DFT results

crystal & space group & method & result \\
\hline
Ba$_3$MgMo$_2$O$_9$ & No. 5 & r²SCAN+U & mean Bader charge (Ba) 1.59 e; mean Bader charge (Mg) 1.77 e; mean Bader charge (Mo) 2.59 e; mean Bader charge (O) -1.30 e \\
Ca5P2 & C2/c & r²SCAN+rVV10 & mean Bader charge (P) -2.32 e \\
Cs$_2$Ac$_2$Ti$_3$O$_{10}$ & No. 139 & r2SCAN meta-GGA & mean Bader charge (Cs) 0.84 e; mean Bader charge (Ac) 2.29 e; mean Bader charge (Ti) 2.29 e; mean Bader charge (O) -1.32 e \\
Sr$_2$Ag$_3$ZnIn$_4$ & No. 115 & r2SCAN meta-GGA & mean Bader charge (Sr) 1.41 e; mean Bader charge (Ag) -0.72 e; mean Bader charge (Zn) -0.25 e; mean Bader charge (In) -0.11 e \\
VPd$_6$Al & No. 123 & r2SCAN meta-GGA & mean Bader charge (V) 1.30 e; mean Bader charge (Pd) -0.50 e; mean Bader charge (Al) 1.69 e \\
Ti2NbGe & P4/mmm & r2SCAN meta-GGA & mean Bader charge (Ti) 0.96 e; mean Bader charge (Nb) -0.51 e; mean Bader charge (Ge) -1.40 e \\
Tl$_2$PbPu$_3$O$_{12}$ & No. 2 & r²SCAN+U & mean Bader charge (Tl) 0.86 e; mean Bader charge (Pb) 1.50 e; mean Bader charge (Pu) 2.76 e; mean Bader charge (O) -0.96 e \\
AgCu(NH$_3$)$_4$(SCN)$_3$ & No. 12 & r²SCAN+rVV10 & mean Bader charge (Ag) 0.44 e; mean Bader charge (Cu) 1.10 e; mean Bader charge (C) 0.53 e; mean Bader charge (N) -1.26 e; mean Bader charge (H) 0.43 e; mean Bader charge (S) 0.18 e \\
Pt$_8$Cu$_2$Au & No. 12 & r2SCAN meta-GGA & mean Bader charge (Pt) -0.12 e; mean Bader charge (Cu) 0.45 e; mean Bader charge (Au) 0.03 e \\
ScRuPdAl & No. 47 & r2SCAN meta-GGA & mean Bader charge (Sc) 1.55 e; mean Bader charge (Ru) -1.59 e; mean Bader charge (Pd) -1.48 e; mean Bader charge (Al) 1.52 e \\
SrCaMnRuO6 & P21 & r²SCAN+U & mean Bader charge (Sr) 1.62 e; mean Bader charge (Ca) 1.62 e; mean Bader charge (Mn) 1.87 e; mean Bader charge (Ru) 2.05 e; mean Bader charge (O) -1.19 e \\
CoSc$_2$TiO$_6$ & No. 146 & r²SCAN+U & mean Bader charge (Co) 1.40 e; mean Bader charge (Sc) 2.11 e; mean Bader charge (Ti) 2.35 e; mean Bader charge (O) -1.33 e \\
SrHgO$_2$ & No. 166 & r2SCAN meta-GGA & mean Bader charge (Sr) 1.63 e; mean Bader charge (Hg) 0.77 e; mean Bader charge (O) -1.20 e \\
Sr$_2$RhAu$_3$Ga$_4$ & No. 115 & r2SCAN meta-GGA & mean Bader charge (Sr) 1.43 e; mean Bader charge (Rh) -0.68 e; mean Bader charge (Au) -1.15 e; mean Bader charge (Ga) 0.31 e \\
Rb$_3$Y$_2$SbTe$_6$ & No. 12 & r²SCAN+rVV10 & mean Bader charge (Rb) 0.77 e; mean Bader charge (Y) 1.88 e; mean Bader charge (Sb) 0.77 e; mean Bader charge (Te) -1.14 e \\
SnSbTe3 & P21/m & r²SCAN+rVV10 & mean Bader charge (Sn) 0.73 e; mean Bader charge (Sb) 0.58 e; mean Bader charge (Te) -0.44 e \\
CsLiNpO$_3$ & No. 63 & r²SCAN+U & mean Bader charge (Cs) 0.83 e; mean Bader charge (Li) 0.87 e; mean Bader charge (Np) 2.42 e; mean Bader charge (O) -1.38 e \\
Rb$_2$Na$_2$CeO$_4$ & No. 12 & r2SCAN meta-GGA & mean Bader charge (Rb) 0.80 e; mean Bader charge (Na) 0.84 e; mean Bader charge (Ce) 2.25 e; mean Bader charge (O) -1.38 e \\
Y$_3$Rh$_9$B$_2$As & No. 164 & r2SCAN meta-GGA & mean Bader charge (Y) 1.80 e; mean Bader charge (Rh) -0.60 e; mean Bader charge (B) 0.00 e; mean Bader charge (As) -0.05 e \\
Yb$_5$Pt$_3$ & No. 193 & r2SCAN meta-GGA & mean Bader charge (Yb) 1.24 e; mean Bader charge (Pt) -2.07 e \\
CeIr2Sn2 & P4/nmm & r2SCAN meta-GGA & mean Bader charge (Ce) 1.64 e; mean Bader charge (Ir) -1.32 e; mean Bader charge (Sn) 0.51 e \\
Ba3PtIn3 & C2/m & r2SCAN meta-GGA & mean Bader charge (Ba) 1.15 e; mean Bader charge (Pt) -1.45 e; mean Bader charge (In) -0.67 e \\
ScCu$_2$Ga$_2$ & No. 71 & r2SCAN meta-GGA & mean Bader charge (Sc) 1.51 e; mean Bader charge (Cu) -0.28 e; mean Bader charge (Ga) -0.48 e \\
MnNi$_6$Ir & No. 123 & r2SCAN meta-GGA & mean Bader charge (Mn) 0.69 e; mean Bader charge (Ni) -0.03 e; mean Bader charge (Ir) -0.54 e \\
TiPd$_3$Zn & No. 15 & r2SCAN meta-GGA & mean Bader charge (Ti) 1.53 e; mean Bader charge (Pd) -0.61 e; mean Bader charge (Zn) 0.31 e \\
Ca4Pd2Au5 & P2/m & r2SCAN meta-GGA & mean Bader charge (Ca) 1.43 e; mean Bader charge (Pd) -0.88 e; mean Bader charge (Au) -0.79 e \\
KH$_3$Se$_2$O$_6$ & No. 60 & r²SCAN+rVV10 & mean Bader charge (K) 0.88 e; mean Bader charge (H) 0.65 e; mean Bader charge (Se) 2.09 e; mean Bader charge (O) -1.17 e \\
Mn2RhTe6 & P-31m & r²SCAN+rVV10 & mean Bader charge (Mn) 0.83 e; mean Bader charge (Rh) -0.14 e; mean Bader charge (Te) -0.25 e \\
Ba$_2$MgAu$_6$Si & No. 166 & r2SCAN meta-GGA & mean Bader charge (Ba) 1.38 e; mean Bader charge (Mg) 1.56 e; mean Bader charge (Au) -0.90 e; mean Bader charge (Si) 1.10 e \\
AgZnF$_6$ & No. 148 & r2SCAN meta-GGA & mean Bader charge (Ag) 1.80 e; mean Bader charge (Zn) 1.63 e; mean Bader charge (F) -0.57 e \\
cubic RbClO$_4$ & - & r2SCAN meta-GGA & mean Bader charge (Rb) 0.93 e; mean Bader charge (Cl) 3.28 e; mean Bader charge (O) -1.05 e \\
CsCuAsO$_4$ & No. 12 & r²SCAN+U & mean Bader charge (Cs) 0.90 e; mean Bader charge (Cu) 1.22 e; mean Bader charge (As) 2.78 e; mean Bader charge (O) -1.22 e \\